A cobalt interstitial defect in w-aluminium nitride (direction-averaged, defect charge -1, carrier-phonon scattering not included) was studied in HSE06 (partly with r²SCAN force constants) + T-matrix and Boltzmann transport (remark: the same calculation in r2SCAN missed its lab check on dopants that give free carriers; the defect's scattering is probably a little low; from a small supercell, whose images affect the defect strongly), where its threshold defect concentration (lowering the lattice thermal conductivity at 300 K by 10%) equals 3.9e+18 cm⁻³ and its threshold defect concentration (lowering the lattice thermal conductivity at 300 K by 50%) equals 5.9e+19 cm⁻³.
A substitutional molybdenum dopant in cubic carbon in Fd-3m (Mo relaxes away from the ideal site, net defect charge +2, phonon scattering by carriers not included) was studied in r²SCAN + T-matrix and Boltzmann transport (remark: this method missed its lab check on dopants that give free carriers), where its threshold defect concentration (lowering the lattice thermal conductivity at 300 K by 10%) equals 8.6e+17 cm⁻³ and its threshold defect concentration (lowering the lattice thermal conductivity at 300 K by 50%) equals 1.2e+19 cm⁻³.
Within PBEsol (partly with r²SCAN force constants) + T-matrix and Boltzmann transport, aluminum incorporated on the carbon sublattice in 4H-carborundum (4H, Al displaced from the h C lattice site like an interstitial adjacent to a vacancy, +3 charge state, 2 unpaired electrons, no free-carrier scattering, directional average) (remark: the same calculation in r2SCAN missed its lab check on dopants that give free carriers; the defect's scattering is probably a little low; leaves out scattering by the defect's spin or reorientation; from a small supercell, whose images affect the defect strongly) is found to have a threshold defect concentration (lowering the lattice thermal conductivity at 300 K by 10%) of 1.2e+18 cm⁻³ and a threshold defect concentration (lowering the lattice thermal conductivity at 300 K by 50%) of 2.2e+19 cm⁻³.